Simulation summary

| formula | system | theory | remark | result |
|---|---|---|---|---|
| atomic Br adsorbed on amorphous Al2O3 with 7.2 OH per nm² | coverage 0.90 per nm² | r2SCAN+rVV10 | one small patch, and a learned potential made the glass; the surface is metastable, as it has a lower form | deformation energy of the surface 0.14 eV; adsorbate-surface interaction energy E<sub>int</sub> at the adsorbed geometry -1.20 eV; adsorption energy contribution from nonlocal vdW correlation -0.20 eV; zero-point vibrational energy difference upon adsorption 0.01 eV |
| pyridine adsorbed on α-cristobalite SiO2(101) with 4.9 Si-CH3 per nm² | coverage 0.61 per nm², intact | r2SCAN+rVV10 | - | deformation energy of the surface 0.01 eV; adsorbate deformation energy 0.00 eV; adsorbate-surface interaction energy E<sub>int</sub> at the adsorbed geometry -0.35 eV; adsorption energy contribution from nonlocal vdW correlation -0.22 eV |
| SiMe3(OH) adsorbed on Si(100)-(2×1), with one OH and one H on each dimer, and every OH on the same side of the row | molecularly adsorbed at 0.85 per nm² | r2SCAN+rVV10 | - | deformation energy of the surface 0.09 eV; adsorbate deformation energy 0.02 eV; adsorbate-surface interaction energy E<sub>int</sub> at the adsorbed geometry -0.94 eV; adsorption energy contribution from nonlocal vdW correlation -0.26 eV |
| tBuOH adsorbed on Ru(0001), with a quarter layer of O in hcp hollows (2×2) | coverage 0.99 per nm², intact | r2SCAN+rVV10 | - | deformation energy of the surface 0.06 eV; adsorbate deformation energy 0.06 eV; adsorbate-surface interaction energy E<sub>int</sub> at the adsorbed geometry -1.43 eV; adsorption energy contribution from nonlocal vdW correlation -0.47 eV |
| InMe3 adsorbed on aminated monoclinic HfO2(001), with 3.8 bridging NH2 and 3.8 bridging OH per nm² | molecularly adsorbed at 0.95 per nm² | r2SCAN+rVV10 | the surface is metastable, as it has a lower form | deformation energy of the surface 0.10 eV; adsorbate deformation energy 0.19 eV; adsorbate-surface interaction energy E<sub>int</sub> at the adsorbed geometry -1.46 eV; adsorption energy contribution from nonlocal vdW correlation -0.46 eV |
| AlCl3 on the clean Ti-terminated TiN(111) surface | coverage 1.08 per nm², intact | r2SCAN+rVV10 | the slab's magnetism is unchecked; the slab's magnetism is probably much exaggerated; at best metastable, as a reacted form is lower in r2SCAN+rVV10 | deformation energy of the surface 0.05 eV; adsorbate deformation energy 0.75 eV; adsorbate-surface interaction energy E<sub>int</sub> at the adsorbed geometry -3.86 eV; adsorption energy contribution from nonlocal vdW correlation -0.45 eV; zero-point vibrational energy difference upon adsorption 0.01 eV; maximum harmonic frequency of the adsorbate 461 1/cm |
| β-Si<sub>3</sub>N<sub>4</sub>(0001) surface bearing 6.0 OH and 6.0 NH per nm², with adsorbed H<sub>2</sub>S | molecularly adsorbed at 0.67 per nm² | r2SCAN+rVV10 | the surface is metastable, as it has a lower form | deformation energy of the surface 0.11 eV; adsorbate deformation energy 0.00 eV; adsorbate-surface interaction energy E<sub>int</sub> at the adsorbed geometry -0.44 eV; adsorption energy contribution from nonlocal vdW correlation -0.12 eV; zero-point vibrational energy difference upon adsorption 0.06 eV; maximum harmonic frequency of the adsorbate 2662 1/cm |
| ClF3 adsorbed on hydroxylated monoclinic ZrO2(-111), with 4.5 bridging OH per nm² | coverage 0.75 per nm², intact | r2SCAN+rVV10 | at best metastable, as a reacted form is lower in r2SCAN+rVV10 | deformation energy of the surface 0.86 eV; adsorbate deformation energy 0.85 eV; adsorbate-surface interaction energy E<sub>int</sub> at the adsorbed geometry -3.39 eV; adsorption energy contribution from nonlocal vdW correlation -0.29 eV; zero-point vibrational energy difference upon adsorption 0.02 eV; maximum harmonic frequency of the adsorbate 579 1/cm |
| Cl2 adsorbed on hydroxylated anatase TiO2(001), with 4.7 terminal OH per nm² | coverage 0.78 per nm², intact | r2SCAN+rVV10 | the real surface's reconstruction is left out | deformation energy of the surface 0.05 eV; adsorbate deformation energy 0.02 eV; adsorbate-surface interaction energy E<sub>int</sub> at the adsorbed geometry -0.42 eV; adsorption energy contribution from nonlocal vdW correlation -0.15 eV; zero-point vibrational energy difference upon adsorption 0.02 eV; maximum harmonic frequency of the adsorbate 476 1/cm |
| NO<sub>2</sub> on clean Cu(111) | molecularly adsorbed at 1.14 per nm² | r2SCAN+rVV10 | - | deformation energy of the surface 0.06 eV; adsorbate deformation energy 0.54 eV; adsorbate-surface interaction energy E<sub>int</sub> at the adsorbed geometry -2.39 eV; adsorption energy contribution from nonlocal vdW correlation -0.20 eV; zero-point vibrational energy difference upon adsorption 0.04 eV; maximum harmonic frequency of the adsorbate 1252 1/cm |